Computed values

* SnSi4C5 in P3m1: DFT (PBE) hole mass (harmonic mean over directions) 0.601 m_e
* CdZnS2 in P-4m2: r2SCAN meta-GGA volume 22.2 Å³/atom
* defect chalcopyrite Ga2HgS4: SCAN electron effective mass 0.21 m_e
* AlIn2YO6 in R3, uniaxial [0001] strain of +1.6%: DFT (PBE) calculated band gap 2.38 eV